First-principles data

Task: estimate the HSE06@PBE result for the (11-20) α-germanium telluride surface (10.4 Å thin film).
Answer: ionization potential (IP) 5.00 eV

Q: What does PBE give for a sheet of LuInAsCl (remark: doubtful)?
A: The ionization potential (IP) is 4.84 eV.

Q: What does HSE06 give for the (110) surface of CdO (F-43m) (5.5 Å film)?
A: The ionization potential (IP) is 6.43 eV.

Q: What does PBE+D3 give for a (001) film of CsI (about 12 Å thick, with K for the outermost Cs)?
A: The ionization potential (IP) is 5.65 eV.

Task: estimate the HSE03 result for a sheet of InSe (R3m) (3 layers).
Answer: ionization potential (IP) 5.78 eV

Task: estimate the PBEsol result for the (010) surface of In2GaP2As (Imm2) (18.4 Å film).
Answer: ionization potential (IP) 4.97 eV

Q: What does HSE06@PBE give for the (11-20) CdPbSSe surface (R3m, rhombohedral) (8.1 Å thin film)?
A: The ionization potential (IP) is 5.29 eV.

Q: What does vdW-DF-cx give for a sheet of hexagonal molybdenum ditelluride (3 ML)?
A: The ionization potential (IP) is 4.77 eV.
Measurements on MoTe2 (P63/mmc) find an ionisation energy of 4.9 eV ((0001) face, photoemission).

Task: estimate the PBE result for the (001) sodium tetrathiostannate surface (P-421c, tetragonal) (3.5 Å thin film).
Answer: ionization potential (IP) 5.62 eV

Q: What does PBE give for the (100) surface of ZrSi3O8 (Cmmm) (9.1 Å film)?
A: The ionization potential (IP) is 6.80 eV.

Task: estimate the HSE06@PBE result for a sheet of MoSTe (Cm, monoclinic) (3 ML) (remark: doubtful).
Answer: ionization potential (IP) 5.48 eV

Q: What does HSEsol give for Al substituting for B in a sheet of BSb (1 in 16) (remark: doubtful: the step to a band edge, which was taken from another method's bands, may not hold here)?
A: The ionization potential (IP) is 5.25 eV.

Task: estimate the HSE06@PBE result for the (010) PbSn3O8 surface (Cmmm, orthorhombic) (10.3 Å thin film).
Answer: ionization potential (IP) 8.42 eV

Task: estimate the r2SCAN result for a sheet of H2CrO2 (Cmc21, orthorhombic) (2 ML) (remark: not the ground state).
Answer: ionization potential (IP) 2.71 eV

Q: What does PBE give for the (100) ordered Mg0.2Cd0.2Hg0.6S surface (Imm2, orthorhombic) (6.2 Å thin film)?
A: The ionization potential (IP) is 5.43 eV.

Task: estimate the PBEsol result for the (010) ordered CdS0.25Se0.75 surface (Cm, monoclinic) (4.3 Å thin film).
Answer: ionization potential (IP) 5.95 eV

Q: What does PBEsol give for the (110) magnesium tungstate surface (I41/amd, tetragonal) (4.8 Å thin film)?
A: The ionization potential (IP) is 7.40 eV.

Task: estimate the LDA result for a sheet of ordered Mg0.5Cd0.5Cl2.
Answer: ionization potential (IP) 8.20 eV

Q: What does LDA give for the (100) ordered Sn0.25Si0.75 surface (P2/m, monoclinic) (5.7 Å thick hydrogen-passivated film)?
A: The ionization potential (IP) is 4.99 eV.

Q: What does PBEsol give for a sheet of aluminum nitride?
A: The ionization potential (IP) is 5.32 eV.

Task: estimate the r2SCAN+D3(BJ) result for a sheet of WSSe (Cm) (3 layers) (remark: doubtful).
Answer: ionization potential (IP) 5.08 eV

Q: What does PBE give for the (10-10) Al6SbP2As3 surface (P31m, trigonal) (6.0 Å thin film)?
A: The ionization potential (IP) is 5.30 eV.

Task: estimate the HSE06 result for the (100) CuNbO3 surface (C2/m, monoclinic) (7.6 Å thin film).
Answer: ionization potential (IP) 6.54 eV

Q: What does PBE give for the (010) Ga3Sb2P surface (Imm2, orthorhombic) (12.5 Å thin film)?
A: The ionization potential (IP) is 4.37 eV.

Q: What does r2SCAN give for the (100) CSi2 surface (Imm2, orthorhombic) (9.7 Å thin film)?
A: The ionization potential (IP) is 5.56 eV.

Q: What does HSE06 give for a sheet of epsilon-gallium telluride (3 ML)?
A: The ionization potential (IP) is 4.99 eV.
In experiments on GaTe (C2/m), the ionisation energy is 4.95 eV.

Task: estimate the PBEsol result for the (010) ordered Ge0.5Si0.5O2 surface (Cmmm, orthorhombic) (12.3 Å thin film).
Answer: ionization potential (IP) 7.81 eV

Task: estimate the PBEsol result for the (11-20) ordered AlP0.5Sb0.5 surface (P3m1, trigonal) (18.4 Å thin film).
Answer: ionization potential (IP) 4.65 eV

Q: What does r2SCAN+rVV10 give for a sheet of antimony telluride (Pnma, orthorhombic) (3 ML)?
A: The ionization potential (IP) is 4.58 eV.

Q: What does PBEsol give for a sheet of ordered Sb2S0.5SeTe1.5 (remark: doubtful)?
A: The ionization potential (IP) is 5.25 eV.

Q: What does LDA give for the (001) bismuth selenide surface (Pnma, orthorhombic) (11.4 Å thin film)?
A: The ionization potential (IP) is 5.62 eV.

Task: estimate the PBEsol+D3(BJ) result for a sheet of Ga2TeSe (remark: doubtful).
Answer: ionization potential (IP) 4.98 eV